Calculated properties

Within HSE06 on r2SCAN geometries, a Ga atom (neighbours O at 1.80, 1.84 and 1.91 Å; H at 1.59 Å; nearest metal Ga at 3.02 Å; 1.59 Å from the defect) at an O vacancy holding one H (charge -1; as H on metal; the missing O was bonded to 2 Ga and 2 Zn; nearest metals Zn at 1.3 Å, Zn at 1.6 Å, Ga at 2.3 Å, In at 2.8 Å and Ga at 3.2 Å) in amorphous InGaZnO4 (cooled at 3 K/ps) (remark: such values missed their lab check; a learned potential made the glass; it may ionize in a larger cell; metals trap two of the electrons, and in HSE06 such forms are almost never as stable as charge +1) is found to have a ⁷¹Ga quadrupole coupling constant (C_Q) of 20.9 MHz and an asymmetry parameter of the nuclear quadrupole interaction of 0.49.

O on As's site with added H near the interface of Al2O3 on As-terminated In0.5Ga0.5As(001) (4.4 Å deep in In0.5Ga0.5As, interface 1, top As-terminated In0.5Ga0.5As(001)/Al2O3 interface) was studied in DFT-HSE06 (remark: one site in one model; its depth differs with its charge), where its net spin moment of the cell at charge +2 equals 0.00 μ_B.